First-principles data

HSE06 predicts that the point defect N$_{O}$ in HfZrO$_{4}$ (HZO) (Pc) (O position, neighbour shell 2 Hf + 2 Zr averaging 2.19 Å, spin moment 1 μB at q = 0, 0 μB at q = -1, metastable at q = 0) (remark: one charge is never the lowest (negative U); the host also self-traps holes; such energies were too low in their lab check) has a vertical emission energy for radiative capture of a hole by the defect in charge state -1 of 0.39 eV and an E$_{opt}$ (vertical), hole photoionization to the valence band from charge 0 of 2.79 eV.
HSE06 on r2SCAN geometries predicts that an O atom (bonded to 2 Ga and 1 Zn; 3.92 Å from the defect) at interstitial H (charge -1; as a hydroxyl; nearest metals Ga at 2.5 Å, Zn at 2.5 Å, Zn at 2.5 Å, Ga at 3.0 Å and Ga at 3.0 Å) in a-Ga-Zn-O (cation ratio Ga:Zn = 2:1) (remark: such values missed their lab check; a learned potential made the glass; metals trap two of the electrons; includes a lasting rearrangement of the glass) has a nuclear quadrupole coupling constant C_Q of ¹⁷O of 5.50 MHz.
r2SCAN gives H interstitial near the 4H-SiC(11-20)/nitrided SiO$_{2}$ interface (d = 2.1 Å from interface 1 into a-SiO$_{2}$, bonding: 1 N (q = +1), 1 Si (q = -1)) (remark: one site in one model; shallow levels aren't counted; its depth differs with its charge) a stable charge state in the p-type limit (E$_{F}$ at the top of the 4H-SiC valence band) of 1 e and a stable charge state at the CBM of 4H-SiC of -1 e.
r2SCAN ΔSCF on r2SCAN+rVV10 geometries gives an O atom (in C6H15O3Ti; bonded to H and Ti; accepting an H bond from O) of the adsorbed product of the step O-Ti(OiPr)3* + H2O → O-Ti(OH)(OiPr)2* + iPrOH (earlier: Ti(OiPr)4 binds at O-H and loses OiPr as iPrOH) on a-InGaZnO$_{4}$ (6.9 OH/nm²) (at a coverage of 0.86/nm²) (remark: not checked against measurements; one small patch, and a learned potential made the glass; the surface is metastable, as it has a lower form; the product may have lower forms) an O 1s binding energy shift relative to O bonded to 2 H in gas-phase H$_{2}$O of -3.99 eV, an O 1s initial-state shift vs. O bound to 2 H in H$_{2}$O(g) of -0.54 eV and a final-state contribution to the O 1s core-level shift relative to O bonded to 2 H in gas-phase H$_{2}$O of -3.45 eV.
HSE06 gives the (Cu$_{i}$–In$_{Hf}$) defect complex in monoclinic hafnium oxide (lowest-energy structure taken separately for each charge) (remark: not checked against measurements) a relaxation volume ΔV$_{rel}$ of the +2 charge state, Fermi energy at the valence band edge of 9.3 Å3, a charge-state +2 relaxation volume, Fermi level pinned to the conduction band edge of 9.4 Å3, a linear strain dependence of the formation energy under in-plane biaxial tension on (001), defect charge +2, Fermi level pinned at the valence band edge of -159 meV/% and a dE_f/dε (uniaxial stress ∥ [100], tensile ε > 0, q = +2, E$_{F}$ = E$_{VBM}$) of -66 meV/%.
optB88-vdW//rev-vdW-DF2 predicts that the surface reaction SiH$_{3}$CH$_{3}$* → SiH$_{2}$CH$_{3}$* + H* over NiSi(111) (Ni/Si termination) at an acac coverage of 1.9 per nm² (1.54 nm² cell, acac: acetylacetonate) (remark: the same calculation in rev-vdW-DF2 missed its lab check on clean surfaces' barriers; the clean surface's cell may differ in width; it binds differently on the clean surface) has a ΔE$_{TS}$ relative to the clean surface (gas-phase reference for both) of -0.06 eV.
HSE06 gives the (V$_{Si}$–C$_{Si}$) defect complex in 4H-silicon carbide (P6$_{3}$mc) (one Si(h) and one Si(k) site, total magnetic moment 2 μB in charge state 0 and 3 μB in charge state -1, metastable configuration for charge 0) (remark: may be a broken-symmetry spin state; the spin is unsure) a mass-weighted lattice relaxation ΔQ between the 0 and -1 charge states of 0.65 amu^½ Å and a peak atomic displacement for the 0/-1 charge-state pair of 0.07 Å.
ωB97M-V//r2SCAN+rVV10 gives the etch step (*O)Si(CH3)3 + HF(g) + NH3(g) → (*O)SiF(CH3)2 + CH4(g) + NH3(g) (HF replacing CH3, with NH3 as the proton's relay) on α-cristobalite SiO2(101) with 2.4 OSiMe3 and 2.4 OH per nm² (1.63 nm² cell) (remark: not checked against measurements; a proton is already shared or passed in the adsorbed state) a pre-reaction coadsorption energy of both molecules, negative when bound of -1.35 eV.
harmonic transition-state theory on RPBE//rev-vdW-DF2 predicts that decomposition of AlH$_{3}$(N(CH$_{3}$)$_{3}$)* into AlH$_{2}$(N(CH$_{3}$)$_{3}$)* and H* on Ir(111) with a preadsorbed Cl layer of 6.8 nm⁻² (lateral cell area: 1.03 nm²) (remark: an adsorbed state may be short-lived; it may split as it lands; the saddle has no imaginary mode on a rigid slab; may be too fast, as any rise to the separated fragments isn't counted) has a 200 °C forward rate constant, log10(k/s⁻¹) of 11.0, a 300 °C forward rate constant, log10(k/s⁻¹) of 11.3 and a 400 °C forward rate constant, log10(k/s⁻¹) of 11.5.
HSE06 on r2SCAN geometries gives an In atom (with a share of the trapped electrons; neighbours O at 2.06, 2.11, 2.20 and 2.21 Å; nearest metal Zn at 3.06 Å; 2.06 Å from the defect) at an O vacancy (charge 0; the missing O was bonded to 3 In and 1 Zn; nearest metals In at 2.1 Å, Zn at 2.1 Å, In at 2.1 Å, In at 2.4 Å and In at 3.8 Å) in a-In-Zn-O (cation ratio In:Zn = 5:1) (remark: such values missed their lab check, which had only other elements; a learned potential made the glass; it may ionize in a larger cell) an indium-115 quadrupolar coupling C_Q of 163 MHz and a quadrupolar asymmetry of 0.80.
TASK on r2SCAN geometries predicts that Ta-substituted cubic SrTiO$_{3}$ (Pm-3m) ([Ta] = 2.1×10²¹ cm⁻³, 12.5% of Ti sites) (periodically repeated neutral dopants, lattice constants fixed at the undoped r2SCAN values, no SOC) (remark: the same calculation in HSE06 missed its lab check; forms that distort the whole host were lower) has a m*$_{opt}$ (undoped host, rigid bands, same electron concentration) of 0.803 m_0 and an unscreened plasma energy of the undoped host in the rigid-band approximation at the same electron concentration of 1.90 eV.
LDA on r2SCAN+rVV10 geometries predicts that a free-standing (110) film of 6 cation layers cut from rutile (P42/mnm) TiO2 (2×1 cell, bare, doped with 1 Ge for Ti per 38 Å² cell, dopants in the outermost cation layer) (remark: the same calculation in r2SCAN+rVV10 missed its lab check) has an E$_{seg}$ of Ge from mid-film, negative = favorable of -0.071 eV per Ge.
optB88-vdW//rev-vdW-DF2 predicts that CH adlayer on the Al-terminated NiAl (100) facet (lateral cell area: 1.0 nm²) (remark: not checked against measurements) has a mean formation energy per adsorbate at 1.0 per nm², against CH$_{4}$(g) and H$_{2}$(g) of 0.56 eV, a mean formation energy per adsorbate at 4.0 per nm², against CH$_{4}$(g) and H$_{2}$(g) of 0.89 eV, a mean formation energy per adsorbate at 8.0 per nm², against CH$_{4}$(g) and H$_{2}$(g) of 1.10 eV, a mean formation energy per adsorbate at 9.0 per nm², against CH$_{4}$(g) and H$_{2}$(g) of 1.11 eV, a mean formation energy per adsorbate at 10.0 per nm², against CH$_{4}$(g) and H$_{2}$(g) of 1.36 eV and a mean formation energy per adsorbate at 12.1 per nm², against CH$_{4}$(g) and H$_{2}$(g) of 1.69 eV.
PBEsol gives W at the Σ17 (530)[001] symmetric tilt grain boundary in bcc Mo (1.15 solute atoms per nm²) (remark: the same calculation in r2SCAN missed its lab check; the solute's site lies off the boundary plane) a minimum segregation energy over all sites, relative to the most stable bulk Mo site (negative if bound) of 0.03 eV.
LAK on r2SCAN geometries predicts that an O atom (bonded to 4 In; 3.93 Å from the defect) at interstitial H (charge -1; as a hydroxyl; nearest metals Ga at 2.6 Å, In at 2.7 Å, In at 2.7 Å, In at 2.8 Å and Ga at 3.0 Å) in a-In-Ga-O (cation ratio In:Ga = 2:1) (remark: such values missed their lab check; a learned potential made the glass; it may ionize in a larger cell; metals trap two of the electrons, and in HSE06 such forms are almost never as stable as charge +1) has a nuclear quadrupole coupling constant C_Q of ¹⁷O of 1.56 MHz.
r2SCAN+rVV10//rev-vdW-DF2 predicts that decomposition of Rh(Me-amd)(CO)$_{2}$* to Rh(CO)$_{2}$* + Me-amd* on the (111) face of Rh (Me-amd: N,N'-dimethylacetamidinate) (remark: the same calculation in rev-vdW-DF2 missed its lab check; a ligand is bound by another atom than usual; the slab's lower magnetic state isn't used) has an activation energy from the adsorbed reactant of 0.30 eV.
transition-state theory on HSE06-D3(BJ)//r2SCAN+rVV10 with a ωB97M-V cluster correction gives the etch step (*Ge)SiH2Cl + H2O(g) → *GeH + SiH2Cl(OH)(g) (H2O breaking the last Si-Ge back bond) on H-terminated Ge(111) (one H per surface Ge atom) (1.25 nm² slab model) (remark: r2SCAN+rVV10 missed its lab check on barriers) a log10(r/s⁻¹) for barrier crossing per vacant site from the gas at 1 Torr and 25 °C of -17.4, a log10(r/s⁻¹) for barrier crossing per vacant site from the gas at 1 Torr and 250 °C of -9.3, a log10(r/s⁻¹) for barrier crossing per vacant site from the gas at 1 Torr and 600 °C of -4.9 and a log base 10 of the per-second reaction rate constant of the adsorbed species at 25 °C of -10.6.
r2SCAN+rVV10 gives a shorted capacitor of polar (Pca21) Hf0.5Zr0.5O2 (001) between Ti-ended TiB2(0001) electrodes (8 cation planes thick, ordered alloy, AlB2-type TiB2 strained to fit the film, abrupt single-domain model, polarization counted from cubic fluorite, polarized from bottom to top, with one O moved from the film's outermost layer into the electrode at the bottom interface, one per 79 Å², neutral cell) (remark: not checked against measurements) an excess Bader electron count due to the defect, summed over the bottom electrode's own atoms of -0.65, an excess Bader electron count due to the defect, summed over the top electrode's own atoms of -0.07, an AIM charge of the moved O of -1.47 e and a z-depth of the moved O relative to the electrode's first metal plane (positive into the electrode) of 2.70 Å.
RPBE on r2SCAN geometries gives Cr solute in HfC (hafnium carbide) (Fm-3m) (chemical-potential range limited by precipitation of the pure elements or by vacancies forming spontaneously, without other compounds as competing phases) (remark: the same calculation in r2SCAN missed its lab check; this route is in doubt) a Hf-rich equilibrium activation enthalpy of diffusion via V_Hf, with its most stable site as the zero of energy of 11.12 eV and a Q (V_Hf mechanism, equilibrium, C-rich, from the most stable site) of 10.00 eV.
r2SCAN gives an O atom (bonded to 3 In; 2.80 Å from the defect) at an O vacancy with one H 3.7 Å away (charge -1; as H on metal; the missing O was bonded to 2 In and 2 Zn; the metals nearest to the vacant site are Zn at 1.8 Å, In at 2.0 Å, Zn at 2.3 Å, In at 2.7 Å and In at 3.4 Å) in amorphous In-Ga-Zn oxide (In:Ga:Zn = 5:1:6) (remark: such values missed their lab check; a learned potential made the glass; it may ionize in a larger cell; metals trap two of the electrons, and in HSE06 such forms are almost never as stable as charge +1) a nuclear quadrupole coupling constant C_Q of ¹⁷O of 4.43 MHz and a quadrupolar asymmetry of 0.31.
G₀W₀@r2SCAN + r2SCAN relaxation energies gives the point defect Ti$_{i}$ in Al$_{7}$BN$_{8}$ (Cm) (chemically ordered alloy) (remark: a lower state may be missing; the guest may have taken a host atom's site; less sure for a partly filled d or f shell; an unsure finite-size correction; the host's gap may be too narrow; not converged with the cell's size; not checked against measurements) a (2+/4+) CTL above the VBM of 1.55 eV.
rev-vdW-DF2 gives the band of the antisymmetric W-C stretch of C bonded to O and three W (one mode per cell) at the reacting site after the step Ru(dmbd)(CO)3 → Ru(dmbd)(CO)2* + CO* (dmbd = 2,3-dimethylbutadiene) on W(110) (clean) (A$_{cell}$ = 1.1 nm²) (remark: such values missed their lab check in r2SCAN+rVV10; the product may have lower forms) a harmonic normal-mode frequency of 416 cm⁻¹.
r2SCAN molecular dynamics predicts that the recoil ejection of O from the surface of pristine (100) facet of MgO (θ = 50° from the outward normal, φ random over open azimuths, highest atom O with 5 O-Mg surface bonds, E$_{R}$ = 13.41 eV, 1.41 nm² cell, T = 0 K, one trajectory) has an E$_{⊥}$(O) at t = 6.56 fs of 5.11 eV, an E$_{⊥}$(O) at t = 13.24 fs of 5.09 eV, an E$_{⊥}$(O) at t = 19.88 fs of 4.53 eV, an E$_{⊥}$(O) at t = 26.22 fs of 3.68 eV, an E$_{⊥}$(O) at t = 34.51 fs of 2.72 eV and an E$_{⊥}$(O) at t = 43.84 fs of 2.03 eV.
r2SCAN molecular dynamics gives one impact of a neutral 35 eV Ar atom on initially bare Si(100), with buckled dimers (p(2×2)), after adding 10.2 Cl per nm² (incident along the normal, aimed at a point 0.1 Å from the highest Si atom, on a line that passes 1.85 Å from Cl 1.0 Å above the top and 0.10 Å from Si at the top, slab at 0 K) (remark: not checked against measurements; one trajectory, not a mean) an Ar kinetic energy after reflection of 1.15 eV, an E$_{out}$/E$_{in}$ for reflected Ar of 3.3 %, a polar exit angle θ$_{f}$ of scattered Ar, measured from the normal of 26 °, a scattering angle θ of reflected argon (from the direction of incidence) of 154 °, a kinetic energy of the SiCl2 ejected from the front of 2.21 eV and an exit angle of the SiCl2 ejected from the front (from the normal) of 15 degrees.